GaInSeTe (Ima2), +2% biaxial strain in the (001) plane, other dimensions held by GGA-PBEsol => average nearest-neighbor distance 2.714 angstrom, minimum first-shell coordination distance d_min of Ga 2.452 angstrom, longest Ga–X distance (X = first-shell neighbor) 2.662 angstrom
Co8CuNbTi2 (Pmm2), +2% biaxial strain in the (001) plane, other dimensions held by r²SCAN => average nearest-neighbor distance 2.441 angstrom, minimum first-shell coordination distance d_min of Co 2.322 angstrom, longest Co–X distance (X = first-shell neighbor) 2.774 angstrom
C2NbSi (P63mc), -2.4% uniaxial strain along [11-20], other dimensions held by GGA-PBE => average nearest-neighbor distance 1.947 angstrom, minimum first-shell coordination distance d_min of Si 1.901 angstrom, longest Si–X distance (X = first-shell neighbor) 1.947 angstrom
Br3CsSr (Pnma), +3% biaxial strain in the (001) plane, other dimensions held by GGA-PBE => average nearest-neighbor distance 3.243 angstrom, minimum first-shell coordination distance d_min of Cs 3.805 angstrom, longest Cs–X distance (X = first-shell neighbor) 4.229 angstrom
Ba4NbS8Sb (C2/m) by GGA-PBE (remark: doubtful: the k-mesh, or the interpolation on it, may be too coarse) => average nearest-neighbor distance 2.678 angstrom, minimum first-shell coordination distance d_min of Ba 3.011 angstrom, longest Ba–X distance (X = first-shell neighbor) 3.656 angstrom
CN2Ta2V (P3m1), on the lattice of Ta2NbCN2 by GGA-PBEsol => average nearest-neighbor distance 2.205 angstrom, ⟨d⟩ from the V site to its 6 NNs 2.181 angstrom
AlInO3 (R3m), on the lattice of GaAlO3 by GGA-PBEsol => average nearest-neighbor distance 1.856 angstrom, ⟨d⟩ from the In site to its 6 NNs 2.091 angstrom
MoO6W (P21/m), -1.5% biaxial strain in the (001) plane, other dimensions held by GGA-PBEsol => average nearest-neighbor distance 1.811 angstrom, minimum first-shell coordination distance d_min of O 1.718 angstrom, longest O–X distance (X = first-shell neighbor) 1.887 angstrom
PdPtS4, 2D form, +3% biaxial strain in its plane by GGA-PBEsol => average nearest-neighbor distance 2.390 angstrom, thickness between the outermost atoms 2.328 angstrom, minimum first-shell coordination distance d_min of Pt 2.388 angstrom, longest Pt–X distance (X = first-shell neighbor) 2.392 angstrom
IrNi2PtSi4 (Pm), +2% biaxial strain in the (100) plane, other dimensions held by GGA-PBE => average nearest-neighbor distance 2.391 angstrom, minimum first-shell coordination distance d_min of Ir 2.361 angstrom, longest Ir–X distance (X = first-shell neighbor) 2.934 angstrom
Rb3Ca2Cl7 (I4/mmm), +2% biaxial strain in the (110) plane, other dimensions held by GGA-PBEsol => average nearest-neighbor distance 2.871 angstrom, minimum first-shell coordination distance d_min of Rb 3.270 angstrom, longest Rb–X distance (X = first-shell neighbor) 3.853 angstrom
TaNbN2 (P-3m1), on the lattice of TaMoN2 by GGA-PBE => average nearest-neighbor distance 2.204 angstrom, ⟨d⟩ from the Nb site to its 6 NNs 2.214 angstrom